DFT results

Compound & Symmetry & Functional & Result \\
\hline
Ba$_{4}$Mn$_{3}$CmO$_{12}$ & C2/m & r²SCAN+U & electrons per atom (filled shells, Ba 5p) 5.9; band centre from the valence band top (filled shells, Ba 5p) -11.17 eV; electrons per atom (filled shells, Mn 3d) 4.8; band centre from the valence band top (filled shells, Mn 3d) -4.02 eV; electrons per atom (filled shells, Cm 6d) 1.6; band centre from the valence band top (filled shells, Cm 6d) -3.33 eV \\
Gd$_{2}$Zn(SO$_{4}$)$_{2}$(TeO$_{3}$)$_{2}$ & P$\bar{1}$ & r²SCAN & electrons per atom (filled shells, Gd 5d) 1.1; band centre from the valence band top (filled shells, Gd 5d) -3.51 eV; electrons per atom (filled shells, Gd 4f) 7.1; band centre from the valence band top (filled shells, Gd 4f) -2.72 eV; electrons per atom (filled shells, Zn 3d) 9.9; band centre from the valence band top (filled shells, Zn 3d) -3.95 eV \\
V$_{8}$Cr & I4/mmm & r²SCAN & electrons per atom (filled shells, V 3d) 4.0; band centre from the Fermi level (filled shells, V 3d) -1.47 eV; electrons per atom (filled shells, Cr 3d) 5.3; band centre from the Fermi level (filled shells, Cr 3d) -1.55 eV \\
KCeP$_{2}$S$_{6}$ & P2$_{1}$/c & r²SCAN & electrons per atom (filled shells, K 3p) 6.0; band centre from the valence band top (filled shells, K 3p) -13.47 eV; electrons per atom (filled shells, Ce 5d) 1.6; electrons per atom (filled shells, Ce 4f) 1.2; band centre from the valence band top (filled shells, Ce 4f) -0.17 eV; electrons per atom (filled shells, P 3p) 2.9 \\
BaZn$_{2}$In$_{2}$ & I4/mmm & r²SCAN & electrons per atom (filled shells, Ba 5p) 6.0; band centre from the Fermi level (filled shells, Ba 5p) -13.65 eV; electrons per atom (filled shells, Zn 3d) 10; band centre from the Fermi level (filled shells, Zn 3d) -7.33 eV; electrons per atom (filled shells, In 5s) 1.5; band centre from the Fermi level (filled shells, In 5s) -5.48 eV \\
Al$_{9}$CrO$_{12}$(BO$_{3}$)$_{2}$ & P1 & r²SCAN+U & electrons per atom (filled shells, O 2p) 5.1; band centre from the valence band top (filled shells, O 2p) -3.76 eV \\
C$_{14}$H$_{12}$O$_{8}$SZn & P2/c & r²SCAN+rVV10 & electrons per atom (filled shells, O 2p) 4.9; band centre from the valence band top (filled shells, O 2p) -3.18 eV; electrons per atom (filled shells, S 3p) 1.8; band centre from the valence band top (filled shells, S 3p) -6.62 eV \\
MnNiCu2 & I-4m2 & r²SCAN & electrons per atom (filled shells, Mn 3d) 5.7; band centre from the Fermi level (filled shells, Mn 3d) -2.92 eV; electrons per atom (filled shells, Ni 3d) 8.9; band centre from the Fermi level (filled shells, Ni 3d) -1.74 eV; electrons per atom (filled shells, Cu 3d) 9.7; band centre from the Fermi level (filled shells, Cu 3d) -3.26 eV \\
Y$_{2}$Au$_{4}$Zn$_{3}$In & P$\bar{4}$m2 & r²SCAN & electrons per atom (filled shells, In 5s) 1.4; band centre from the Fermi level (filled shells, In 5s) -5.98 eV; electrons per atom (filled shells, In 5p) 2.8; band centre from the Fermi level (filled shells, In 5p) -3.26 eV \\
HgMnGa4Se8 & C2 & r²SCAN+rVV10 & electrons per atom (filled shells, Hg 5d) 9.9; band centre from the valence band top (filled shells, Hg 5d) -6.35 eV; electrons per atom (filled shells, Mn 3d) 5.3; band centre from the valence band top (filled shells, Mn 3d) -2.55 eV; electrons per atom (filled shells, Ga 4s) 1.0; band centre from the valence band top (filled shells, Ga 4s) -7.07 eV \\
NbO2 & P-1 & r²SCAN & electrons per atom (filled shells, Nb 4d) 2.9; band centre from the Fermi level (filled shells, Nb 4d) -5.52 eV; electrons per atom (filled shells, O 2p) 4.8; band centre from the Fermi level (filled shells, O 2p) -6.00 eV \\
Ca$_{3}$Ag$_{2}$Ga$_{4}$ & C2/m & r²SCAN & electrons per atom (filled shells, Ag 4d) 9.8; band centre from the Fermi level (filled shells, Ag 4d) -5.07 eV; electrons per atom (filled shells, Ga 4s) 1.3; band centre from the Fermi level (filled shells, Ga 4s) -6.16 eV; electrons per atom (filled shells, Ga 4p) 2.7; band centre from the Fermi level (filled shells, Ga 4p) -2.11 eV \\
Pd$_{4}$Au$_{3}$Sn$_{2}$ & C2/m & r²SCAN & electrons per atom (filled shells, Pd 4d) 9.4; band centre from the Fermi level (filled shells, Pd 4d) -2.97 eV; electrons per atom (filled shells, Au 5d) 9.7; band centre from the Fermi level (filled shells, Au 5d) -4.68 eV; electrons per atom (filled shells, Sn 5s) 1.4; band centre from the Fermi level (filled shells, Sn 5s) -8.11 eV \\
WMo$_{2}$Te$_{4}$Se$_{2}$ & P3m1 & r²SCAN+rVV10 & electrons per atom (filled shells, Te 5p) 4.1; band centre from the valence band top (filled shells, Te 5p) -3.21 eV; electrons per atom (filled shells, Se 4p) 4.2; band centre from the valence band top (filled shells, Se 4p) -3.81 eV \\
Rb3NaCe2S6 & C2/m & r²SCAN+rVV10 & electrons per atom (filled shells, Rb 4p) 6.0; band centre from the valence band top (filled shells, Rb 4p) -9.78 eV; electrons per atom (filled shells, Ce 5d) 2.1; electrons per atom (filled shells, Ce 4f) 1.0; band centre from the valence band top (filled shells, Ce 4f) -0.35 eV; electrons per atom (filled shells, S 3p) 4.8 \\
Pd$_{5}$BiSe & P4/mmm & r²SCAN & electrons per atom (filled shells, Pd 4d) 9.3; band centre from the Fermi level (filled shells, Pd 4d) -2.80 eV; electrons per atom (filled shells, Bi 6s) 1.8; band centre from the Fermi level (filled shells, Bi 6s) -11.16 eV; electrons per atom (filled shells, Bi 6p) 3.0; band centre from the Fermi level (filled shells, Bi 6p) -4.27 eV \\
Fe2NiPdN & P4/mmm & r²SCAN & electrons per atom (filled shells, N 2p) 4.4; band centre from the Fermi level (filled shells, N 2p) -6.55 eV \\
AlTaVO6 & P42nm & r²SCAN+U & electrons per atom (filled shells, Al 3p) 0.6; band centre from the valence band top (filled shells, Al 3p) -4.94 eV; electrons per atom (filled shells, Ta 5d) 2.3; band centre from the valence band top (filled shells, Ta 5d) -4.70 eV; electrons per atom (filled shells, V 3d) 2.9; band centre from the valence band top (filled shells, V 3d) -3.11 eV \\
La2Ga2Sn & Cmcm & r²SCAN & electrons per atom (filled shells, Ga 4p) 2.2; band centre from the Fermi level (filled shells, Ga 4p) -2.33 eV; electrons per atom (filled shells, Sn 5s) 1.2; band centre from the Fermi level (filled shells, Sn 5s) -7.40 eV; electrons per atom (filled shells, Sn 5p) 2.8; band centre from the Fermi level (filled shells, Sn 5p) -2.10 eV \\
NbNiGa & P6$_{3}$/mmc & r²SCAN & electrons per atom (filled shells, Ga 4p) 2.5; band centre from the Fermi level (filled shells, Ga 4p) -3.25 eV \\
La2AuInTe5 & Cmc21 & r²SCAN+rVV10 & electrons per atom (filled shells, La 5d) 1.9; electrons per atom (filled shells, La 4f) 0.2; band centre from the valence band top (filled shells, La 4f) -1.50 eV; electrons per atom (filled shells, Au 5d) 9.7; band centre from the valence band top (filled shells, Au 5d) -4.37 eV; electrons per atom (filled shells, In 5s) 1.1 \\
La$_{2}$PdAu$_{3}$In$_{4}$ & P$\bar{4}$m2 & r²SCAN & electrons per atom (filled shells, Au 5d) 9.6; band centre from the Fermi level (filled shells, Au 5d) -4.96 eV; electrons per atom (filled shells, In 5s) 1.2; band centre from the Fermi level (filled shells, In 5s) -5.82 eV; electrons per atom (filled shells, In 5p) 2.3; band centre from the Fermi level (filled shells, In 5p) -2.74 eV \\
Sc$_{3}$AsTe$_{3}$ & P6$_{3}$/m & r²SCAN+rVV10 & electrons per atom (filled shells, Sc 3d) 1.7; band centre from the Fermi level (filled shells, Sc 3d) -2.56 eV; electrons per atom (filled shells, As 4s) 1.6; band centre from the Fermi level (filled shells, As 4s) -10.67 eV; electrons per atom (filled shells, As 4p) 4.1; band centre from the Fermi level (filled shells, As 4p) -2.63 eV \\
MnRuAs$_{6}$ & C2/m & r²SCAN & electrons per atom (filled shells, Mn 3d) 5.5; band centre from the Fermi level (filled shells, Mn 3d) -3.45 eV; electrons per atom (filled shells, Ru 4d) 7.4; band centre from the Fermi level (filled shells, Ru 4d) -2.47 eV; electrons per atom (filled shells, As 4s) 1.7; band centre from the Fermi level (filled shells, As 4s) -11.18 eV \\